Simulation summary

Within SevenNet-l3i5+D3(BJ) (machine-learned potential), ordered In0.5Ga1.5O3 (R3) is found to have an energy of mixing ΔE_mix (reference states: In2O3 and Ga2O3, both in space group R-3c) of 21.59 meV per atom.

GaInO3 (R3c) was studied in DFT (LDA) (remark: doubtful: it includes the strain energy of another functional's geometry), where its energy of mixing ΔE_mix (reference states: In2O3 and Ga2O3, both in space group R-3c) equals 16.42 meV per atom.